DFT results

[hybrid DFT (HSE06)] monoclinic ZrO2, Ta_Zr, charge 0, spin 1/2, about C1 symmetry, nucleus: O with 1 Ta at 2.15 Å and 3 Zr at 2.18 to 2.29 Å, 2.15 Å from the atom with the most spin: isotropic ¹⁷O hyperfine coupling a = 1.64 MHz, axial ¹⁷O hyperfine coupling b (A∥ = a + 2b) = -4.05 MHz, quadrupole coupling eQVzz/h of ¹⁷O = -1.19 MHz, field-gradient asymmetry η = 0.42, net spin on the atom (in its Voronoi cell) = 0.041 electrons, net p spin on the atom (in its PAW sphere) = 0.008 electrons
[PBEsol on HSE06 geometries] cassiterite (SnO2), Pd_Sn, charge +1, spin 1/2, about C2v symmetry, nucleus: O with 1 Pd at 1.95 Å and 2 Sn at 2.10 Å, 3.9 Å from the atom with the most spin: isotropic ¹⁷O hyperfine coupling a = -3.48 MHz, axial ¹⁷O hyperfine coupling b (A∥ = a + 2b) = -20.7 MHz, net spin on the atom (in its Voronoi cell) = 0.131 electrons
[hybrid DFT (HSE06)] monoclinic HfO2, Sr_Hf–C_O complex, charge -1, spin 1/2, on the O site with 3 Hf at a mean 2.08 Å, about C1 symmetry, nucleus: O with 3 Hf at 2.04 to 2.15 Å, 2.71 Å from the atom with the most spin: isotropic ¹⁷O hyperfine coupling a = -10.4 MHz, axial ¹⁷O hyperfine coupling b (A∥ = a + 2b) = -4.33 MHz, net spin on the atom (in its Voronoi cell) = 0.034 electrons, net s spin on the atom (in its PAW sphere) = 0.001 electrons, net p spin on the atom (in its PAW sphere) = 0.020 electrons
[r2SCAN on HSE06 geometries] α-Al2O3, Mo_i, charge +2, spin 1, about S6 symmetry, nucleus: O with 4 Al at 1.89 to 2.13 Å and 1 Mo at 2.07 Å, 2.07 Å from the atom with the most spin, mean of 6 alike (remark: in a test radical the isotropic part was over 25% off the all-electron value): isotropic ¹⁷O hyperfine coupling a = -2.49 MHz, axial ¹⁷O hyperfine coupling b (A∥ = a + 2b) = -2.33 MHz
[r2SCAN on HSE06 geometries] rock salt MgO, H_i–Ga_Mg complex, charge +1, spin 1/2, about C4v symmetry, nucleus: O with 1 Ga at 1.85 Å and 5 Mg at 2.11 to 2.17 Å, 3.55 Å from the atom with the most spin (remark: this charge is never the stable one; in a test radical the isotropic part was over 25% off the all-electron value): isotropic ¹⁷O hyperfine coupling a = -6.42 MHz, axial ¹⁷O hyperfine coupling b (A∥ = a + 2b) = -1.31 MHz
[PBEsol on HSE06 geometries] rutile (TiO2), Ir_Ti, charge 0, spin 1/2, about C2h symmetry, nucleus: O with 1 Ir at 1.96 Å and 2 Ti at 1.97 to 1.98 Å, 1.96 Å from the atom with the most spin, mean of 2 alike: isotropic ¹⁷O hyperfine coupling a = -0.91 MHz, axial ¹⁷O hyperfine coupling b (A∥ = a + 2b) = -12.0 MHz, quadrupole coupling eQVzz/h of ¹⁷O = -4.07 MHz, net spin on the atom (in its Voronoi cell) = 0.082 electrons
[r2SCAN on HSE06 geometries] beta-Ga2O3 [C2/m], Al on Ga's site next to Be on Ga's site, charge 0, spin 1/2, on the Ga site with 4 O at a mean 1.84 Å and the Ga site with 6 O at a mean 2.00 Å, about C1 symmetry, nucleus: O with 1 Be at 1.60 Å and 2 Ga at 1.83 to 1.94 Å, 2.7 Å from the atom with the most spin, the lower in isotropic coupling's size of 2 such (remark: in a test radical the isotropic part was over 25% off the all-electron value): isotropic ¹⁷O hyperfine coupling a = -5.21 MHz, axial ¹⁷O hyperfine coupling b (A∥ = a + 2b) = -6.78 MHz
[hybrid DFT (HSE06)] HfZrO4 [Pc, #7], Mn_Hf, polar orthorhombic phase, Hf and Zr in alternate (001) planes, charge -2, spin 5/2, about C1 symmetry, nucleus: O with 1 Hf at 2.08 Å, 2 Zr at 2.11 to 2.20 Å and 1 Mn at 2.34 Å, 2.34 Å from the atom with the most spin: isotropic ¹⁷O hyperfine coupling a = -5.88 MHz, axial ¹⁷O hyperfine coupling b (A∥ = a + 2b) = -1.21 MHz, quadrupole coupling eQVzz/h of ¹⁷O = 1.40 MHz, field-gradient asymmetry η = 0.78, net spin on the atom (in its Voronoi cell) = 0.034 electrons, net s spin on the atom (in its PAW sphere) = 0.003 electrons
[DD-PBE0 on HSE06 geometries] cubic Y2O3 [Ia-3], Co on Y's site, charge -2, spin 1, on the Y site with 6 O at a mean 2.28 Å, about C1 symmetry, nucleus: O with 1 Co at 2.09 Å and 3 Y at 2.22 to 2.29 Å, 2.09 Å from the atom with the most spin: isotropic ¹⁷O hyperfine coupling a = -6.89 MHz, axial ¹⁷O hyperfine coupling b (A∥ = a + 2b) = -1.54 MHz, quadrupole coupling eQVzz/h of ¹⁷O = -2.03 MHz, net spin on the atom (in its Voronoi cell) = 0.013 electrons
[PBEsol on HSE06 geometries] alpha-quartz SiO2, Zr_Si–S_O complex, charge +1, spin 1/2, about C1 symmetry, nucleus: O with 1 Si at 1.61 Å and 1 Zr at 1.90 Å, 2.91 Å from the atom with the most spin: isotropic ¹⁷O hyperfine coupling a = -2.74 MHz, axial ¹⁷O hyperfine coupling b (A∥ = a + 2b) = -3.41 MHz, quadrupole coupling eQVzz/h of ¹⁷O = -2.52 MHz, net spin on the atom (in its Voronoi cell) = 0.022 electrons
[hybrid DFT (HSE06)] rutile GeO2, V_O–V_O complex, charge +1, spin 1/2, about C2h symmetry, nucleus: O with 3 Ge at 1.86 to 1.97 Å, 1.97 Å from the atom with the most spin, mean of 4 alike: isotropic ¹⁷O hyperfine coupling a = -51.8 MHz, axial ¹⁷O hyperfine coupling b (A∥ = a + 2b) = -7.18 MHz, quadrupole coupling eQVzz/h of ¹⁷O = 7.34 MHz, field-gradient asymmetry η = 0.09, net spin on the atom (in its Voronoi cell) = 0.045 electrons, net s spin on the atom (in its PAW sphere) = 0.006 electrons
[r2SCAN on HSE06 geometries] hafnon (HfSiO4), Si_Hf–B_Si complex, charge -2, spin 1/2, about Cs symmetry, nucleus: O with 1 Si at 1.60 Å and 1 Hf at 2.17 Å, 2.28 Å from the atom with the most spin (remark: in a test radical the isotropic part was over 25% off the all-electron value): isotropic ¹⁷O hyperfine coupling a = -121 MHz, axial ¹⁷O hyperfine coupling b (A∥ = a + 2b) = -8.20 MHz